Simulation summary

Calculations on tetragonal Ba2Ca2Sb2O (I4/mmm, tetragonal) with HSE06 + spin-orbit coupling yield an undoped electrical conductivity over relaxation time at 600 K of 0.0030 ×10¹⁸ per Ω m s and an undoped electrical conductivity over relaxation time at 900 K of 0.054 ×10¹⁸ per Ω m s.
With HSE06 + spin-orbit coupling, we obtain for electrons in tetragonal HfZrO4 (I41md, tetragonal) a 300 K Seebeck coefficient when doped to 1e+18 carriers per cubic centimeter of -685 uV/K, a 300 K Seebeck coefficient when doped to 1e+19 carriers per cubic centimeter of -488 uV/K, a 300 K Seebeck coefficient when doped to 1e+20 carriers per cubic centimeter of -296 uV/K and a 300 K Seebeck coefficient when doped to 1e+21 carriers per cubic centimeter of -130 uV/K.
Calculations on triclinic CuSnF6 (P-1, triclinic) with r2SCAN meta-GGA (remark: without LO-TO splitting) yield a top zone-centre optical mode of 612 cm-1.
Calculations on holes in CsZn2HP2O8 (Cmce) with HSE06 + spin-orbit coupling (remark: The holes are so heavy that they may hop rather than move in bands, which the calculation assumes) yield a 600 K Seebeck coefficient when doped to 1e+18 carriers per cubic centimeter of 808 uV/K, a 600 K Seebeck coefficient when doped to 1e+19 carriers per cubic centimeter of 610 uV/K, a 600 K Seebeck coefficient when doped to 1e+20 carriers per cubic centimeter of 412 uV/K and a 600 K Seebeck coefficient when doped to 1e+21 carriers per cubic centimeter of 213 uV/K.
Calculations on tetragonal Cd2SnGeP4 (I-4, tetragonal) (at T = 600 K) with r2SCAN meta-GGA yield a cubic force at classical thermal amplitudes (% of harmonic) of 24, a four-phonon share of heat-carrying phonon scattering in per cent of 25 and a percentage contribution of tunneling to thermal conductivity of 2.
With HSE06 + spin-orbit coupling, we obtain for holes in Ba3PtAl10O20 (C2/m) a 300 K Seebeck coefficient when doped to 1e+18 carriers per cubic centimeter of 674 uV/K, a 300 K Seebeck coefficient when doped to 1e+19 carriers per cubic centimeter of 476 uV/K, a 300 K Seebeck coefficient when doped to 1e+20 carriers per cubic centimeter of 276 uV/K and a 300 K Seebeck coefficient when doped to 1e+21 carriers per cubic centimeter of 64 uV/K.
With r2SCAN meta-GGA, we obtain for orthorhombic BaAg2SnS4 (I222, orthorhombic) (remark: without LO-TO splitting) a top zone-centre optical mode of 348 cm-1.
Calculations on orthorhombic Sc2TiO5 (Cmcm, orthorhombic) (at T = 300 K) with r2SCAN meta-GGA yield a κL along a in a single 100 nm grain of 6.7 W/m·K, an intragrain lattice thermal conductivity along b for a grain size of 100 nm of 5.2 W/m·K and a lattice thermal conductivity along the c axis within a single 100 nm grain of 6.1 W/m·K.